Simulation summary

H10B2N2 in Pc; r2SCAN; E_form: -0.3 eV per atom